{"formula": "Y3S2", "sg": "R-3m", "xc": "HSE06", "lowest q = 0 optical phonon frequency ν_opt (minus sign if imaginary) [1/cm]": 98.62}